First-principles data

cyclo[CH2CH2CH2CHCHCH] adsorbed on Al-terminated Al3Ti(110) by rev-vdW-DF2 -> shortest adsorbate-to-substrate C–Al bond distance 2.21 Å, longest carbon-carbon bond length in the adsorbate 1.53 Å
CH3 adsorbed on Al-terminated θ-CuAl2(001) precovered with 9.6 Cl per nm², 1.46 nm² cell by rev-vdW-DF2 (remark: the surface itself rearranges; an adsorbed state may be short-lived; the layer has a lower arrangement that the search missed; may include a further rebuilding of the surface) -> shortest adsorbate-to-substrate C–Al bond distance 1.97 Å, C-H bond length of the adsorbed species 1.10 Å
CH2CC adsorbed on Al-terminated RuAl(100) by rev-vdW-DF2 -> shortest adsorbate-to-substrate C–Al bond distance 1.97 Å, shortest adsorbate-to-substrate C–Ru bond distance 2.41 Å, longest carbon-carbon bond length in the adsorbate 1.43 Å, C-H bond length of the adsorbed species 1.10 Å
adsorbed CHNH2 on the Al-terminated γ-TiAl(110) surface by rev-vdW-DF2 -> shortest adsorbate-to-substrate C–Al bond distance 2.14 Å, shortest adsorbate-to-substrate C–Ti bond distance 2.20 Å, shortest adsorbate-to-substrate H–Ti bond distance 1.91 Å, shortest adsorbate-to-substrate N–Al bond distance 2.05 Å, C-H bond length of the adsorbed species 1.16 Å, C-N bond length of the adsorbed species 1.51 Å
Ni(EtCp)2 adsorbed on Al/Ni-terminated NiAl(110) precovered with 12.2 Al per nm², slab cell with a surface area of 1.64 nm² by rev-vdW-DF2 -> shortest adsorbate-to-substrate C–Al bond distance 2.05 Å, longest carbon-carbon bond length in the adsorbate 1.55 Å, longest Ni-C bond length in the adsorbate 2.16 Å
HCO adsorbed on Al/Sc-terminated Al3Sc(111) by rev-vdW-DF2 -> shortest adsorbate-to-substrate C–Al bond distance 1.96 Å, shortest adsorbate-to-substrate C–Sc bond distance 2.32 Å, shortest adsorbate-to-substrate O–Al bond distance 1.87 Å, shortest adsorbate-to-substrate O–Sc bond distance 2.18 Å, C-H bond length of the adsorbed species 1.10 Å, C-O bond length of the adsorbed species 1.40 Å
c-C(CHCH3)CHCHCHCH on CoAl(110) with mixed Al/Co termination by rev-vdW-DF2 -> shortest adsorbate-to-substrate C–Al bond distance 2.39 Å, shortest adsorbate-to-substrate C–Co bond distance 2.07 Å, longest carbon-carbon bond length in the adsorbate 1.51 Å
CH3C(CH2)CH2 on Al-terminated Al3Ta(110) by rev-vdW-DF2 -> shortest adsorbate-to-substrate C–Al bond distance 2.17 Å, longest carbon-carbon bond length in the adsorbate 1.50 Å